Computed values

Task: estimate the r2SCAN+U result for TlPb2NpBr8 (P2/m).
Answer: volume 38.4 Å³ per atom